Calculations on tetragonal Sr2NiMoO6 (T/K = 600) with r2SCAN+U yield a phonon frequency below which 50% of the heat is carried of 104 cm^-1 and a phonon frequency below which 90% of the heat is carried of 371 cm^-1.
With r2SCAN+rVV10, we obtain for MgGa2Te4 (R-3m) (at 600 K) a phonon frequency below which 50% of the heat is carried of 41 cm^-1 and a phonon frequency below which 90% of the heat is carried of 79 cm^-1.
Calculations on AuGaS2 (Cc) (at 600 K) with r2SCAN yield a phonon frequency below which 50% of the heat is carried of 28 cm^-1 and a phonon frequency below which 90% of the heat is carried of 95 cm^-1.
Calculations on ordered SrSe0.8S0.2 (I4/mmm, No. 139) (T/K = 300) with r2SCAN+rVV10 yield a phonon frequency below which 50% of the heat is carried of 68 cm^-1 and a phonon frequency below which 90% of the heat is carried of 123 cm^-1.
With r2SCAN, we obtain for Sn5O2(PO4)2 (P-1, No. 2) (T/K = 300) a phonon frequency below which 50% of the heat is carried of 26 cm^-1 and a phonon frequency below which 90% of the heat is carried of 158 cm^-1.
Calculations on MnV2Se2S2 (C2/m) (at 600 K) with r2SCAN yield a phonon frequency below which 50% of the heat is carried of 63 cm^-1 and a phonon frequency below which 90% of the heat is carried of 165 cm^-1.
With r2SCAN, we obtain for Cu2Mg(PO4)2 (P1, No. 1) (T/K = 600) a phonon frequency below which 50% of the heat is carried of 62 cm^-1 and a phonon frequency below which 90% of the heat is carried of 202 cm^-1.
Calculations on Ca4BiPO (I4mm, No. 107) (T/K = 300) with r2SCAN yield a phonon frequency below which 50% of the heat is carried of 43 cm^-1 and a phonon frequency below which 90% of the heat is carried of 242 cm^-1.
Calculations on Ga4Cr2O9 (P-3c1) (at 300 K) with r2SCAN+U yield a phonon frequency below which 50% of the heat is carried of 87 cm^-1 and a phonon frequency below which 90% of the heat is carried of 178 cm^-1.
Calculations on Al2O3 (C2/m, No. 12) (T/K = 300) with r2SCAN yield a phonon frequency below which 50% of the heat is carried of 99 cm^-1 and a phonon frequency below which 90% of the heat is carried of 395 cm^-1.
With r2SCAN, we obtain for LiZrNiGa (F-43m, No. 216) (T/K = 300) a phonon frequency below which 50% of the heat is carried of 118 cm^-1 and a phonon frequency below which 90% of the heat is carried of 171 cm^-1.
With r2SCAN, we obtain for black sodalite (Na4Al3Si3O12) (T/K = 600) a phonon frequency below which 50% of the heat is carried of 44 cm^-1 and a phonon frequency below which 90% of the heat is carried of 252 cm^-1.